| formula | space group | system | theory | valence band maximum below the vacuum level [eV] |
|---|---|---|---|---|
| (110) NaAlTe2 surface | I222, #23 | - | DFT (r2SCAN) | 4.69 |
| (211) AlPO4 surface | P4/m, #83 | - | DFT (r2SCAN) | 7.38 |
| (100) BiMnSiO5 surface | C2/c, #15 | - | DFT (r2SCAN) | 5.90 |
| (001) RbK2LiGe3Si surface | P212121, #19 | - | DFT (r2SCAN) | 2.36 |
| (111) Hf3WN6 surface | Ia-3, #206 | - | DFT (r2SCAN) | 5.38 |
| (100) NaTlBr4 surface | P212121, #19 | - | r2SCAN+rVV10 | 7.28 |
| ZrSi2O6 | P-31m | (10-11) surface | DFT (r2SCAN) | 7.17 |
| (011) Cs2BaTiSe5 surface | Pnma, #62 | - | r2SCAN+rVV10 | 3.92 |
| (10-12) ZrOS surface | P-62m, #189 | - | DFT (r2SCAN) | 5.60 |
| (20-1) V5Te4 surface | C2/m, #12 | - | r2SCAN+rVV10 | 4.22 |
| (0001) MnO surface | P-6m2, #187 | - | r2SCAN+U | 4.27 |
| (201) MnFeF5 surface | Pnma, #62 | - | r2SCAN+U | 6.72 |
| FeAsTe | P21/c | (100) surface | DFT (r2SCAN) | 5.05 |
| (112) Li4AsN3 surface | Ibca, #73 | - | DFT (r2SCAN) | 3.46 |
| Al2O3 | Cmc21 | (110) surface | DFT (r2SCAN) | 8.64 |
| (001) ZrSe2S surface | P21/m, #11 | - | r2SCAN+rVV10 | 5.90 |
| KBe4P3 | P4/mmm | (001) surface | DFT (r2SCAN) | 1.31 |
| (001) SrHI surface | P4/nmm, #129 | - | DFT (r2SCAN) | 6.59 |
| (211) CsCl-type RbF surface | - | - | DFT (r2SCAN) | 5.77 |
| BaSeS2 | P-421m | (101) surface | r2SCAN+rVV10 | 4.68 |
| (100) PdS2O7 surface | P21/c, #14 | - | r2SCAN+rVV10 | 7.36 |
| (001) Y2CdS4 surface | I-4m2, #119 | - | DFT (r2SCAN) | 6.13 |
| (100) BaY2Te4 surface | Pnma, #62 | - | DFT (r2SCAN) | 4.55 |
| polylithionite-1M (KLi2AlSi4O10F2) | C2, #5 | (001)-oriented surface | r2SCAN+rVV10 | 5.88 |
| (210) ZnMn4O5 surface | I-4, #82 | - | DFT (r2SCAN) | 4.29 |
| (110) CaNiGe2O6 surface | C2/c, #15 | - | DFT (r2SCAN) | 6.55 |
| LiMnAs | P4/nmm | (001) surface | r2SCAN+rVV10 | 3.44 |
| (11-20) Sr3Sc2O6 surface | R-3c, #167 | - | DFT (r2SCAN) | 3.67 |
| (01-12) Pa2HfO7 surface | R-3m, #166 | - | DFT (r2SCAN) | 7.16 |
| (010) K2TiAs2 surface | Ibam, #72 | - | DFT (r2SCAN) | 2.56 |
| Rb3AgO | P63/mmc | (10-10) surface | DFT (r2SCAN) | 2.85 |
| Li2Mn2GeO5 | Cm | (010) surface | DFT (r2SCAN) | 3.92 |